{"compound": "α-ruthenium tetraphosphide(010) surface", "system": "d_slab = 4.7 Å", "method": "HSE06", "IP [eV]": 5.77}
{"compound": "HfSeH2", "space_group": "R-3m, rhombohedral", "system": "two-dimensional structure, 2 monolayers", "method": "TASK", "IP [eV]": 5.88}
{"compound": "scheelite-type scandium orthovanadate(001) surface", "system": "d_slab = 5.3 Å", "method": "HISS", "IP [eV]": 9.68}
{"compound": "Al2CS", "space_group": "I-42d", "system": "(110) surface, 7.1 Å film", "method": "r2SCAN", "IP [eV]": 5.31}
{"compound": "ordered Hf0.5Zr0.25Ti0.25Se2", "space_group": "C2/m, monoclinic", "system": "two-dimensional structure, thickness 1 layer", "method": "HSE12s", "IP [eV]": 6.01}
{"compound": "Sr4BiTe2Br", "space_group": "I4/mmm", "system": "(100) surface, 16.4 Å film", "method": "PBEsol", "IP [eV]": 3.64}
{"compound": "ordered Cd0.5Zn0.5S(110) surface", "space_group": "Pna21, orthorhombic", "system": "d_slab = 10.3 Å", "method": "HSE06", "IP [eV]": 6.51}
{"compound": "geikielite (MgTiO3)", "space_group": "R-3", "system": "(10-11) surface, 8.3 Å film", "method": "r2SCAN", "IP [eV]": 6.43}
{"compound": "InBiS", "space_group": "C2/m", "system": "sheet, 2 layers", "method": "rVV10", "IP [eV]": 4.82}
{"compound": "ordered Cd0.8Hg0.2S0.6Te0.4(010) surface", "space_group": "Cm, monoclinic", "system": "d_slab = 8.6 Å", "method": "r²SCAN+D4", "IP [eV]": 5.80}
{"compound": "AlIn2NAs2(100) surface", "space_group": "I-4m2, tetragonal", "system": "d_slab = 4.0 Å", "method": "PBEsol", "IP [eV]": 4.77}
{"compound": "Pt2SnVSe8", "space_group": "C2/m, monoclinic", "system": "two-dimensional structure, 2 monolayers", "method": "BEEF-vdW", "IP [eV]": 5.52}
{"compound": "HgP2(100) surface", "space_group": "Pna21, orthorhombic", "system": "d_slab = 19.6 Å", "method": "HSE06", "IP [eV]": 5.12}
{"compound": "CdPb3S2Se2(10-10) surface", "space_group": "R-3m, rhombohedral", "system": "d_slab = 3.6 Å", "method": "LDA", "IP [eV]": 4.77}
{"compound": "orthorhombic indium(III) tungstate(100) surface", "system": "d_slab = 13.5 Å", "method": "r2SCAN", "IP [eV]": 8.48}
{"compound": "CaLa2ThN4", "space_group": "I4/mmm", "system": "(100) surface, 10.2 Å film", "method": "HSEsol", "IP [eV]": 3.23}
{"compound": "Ga2Te5", "system": "sheet", "method": "PBEsol", "IP [eV]": 4.88}
{"compound": "potassium hexafluoroarsenate(V)", "space_group": "C2/m, monoclinic", "system": "(001) surface, d_slab = 12.6 Å", "method": "HSE06", "IP [eV]": 11.30}
{"compound": "dithallium triselenide(010) surface", "space_group": "C2/c, monoclinic", "system": "d_slab = 12.6 Å", "method": "WC", "IP [eV]": 4.48}
{"compound": "Cd2OS(010) surface", "space_group": "Cm, monoclinic", "system": "d_slab = 7.7 Å", "method": "LDA", "IP [eV]": 5.96}
{"compound": "VTe2H", "space_group": "R3m, rhombohedral", "system": "two-dimensional structure, thickness 1 layer", "method": "r2SCAN", "IP [eV]": 5.08}
{"compound": "GaInNSb(100) surface", "space_group": "Pmn21, orthorhombic", "system": "d_slab = 11.5 Å", "method": "HISS", "remark": "doubtful: this k-mesh is coarse for a metal", "IP [eV]": 5.09}
{"compound": "Ca2SrN2(11-20) surface", "space_group": "P-3m1, trigonal", "system": "d_slab = 9.8 Å", "method": "HSE06", "IP [eV]": 3.19}
{"compound": "NaAgC2", "space_group": "P4/mmm", "system": "(110) surface, 13.1 Å film", "method": "r2SCAN", "IP [eV]": 5.32}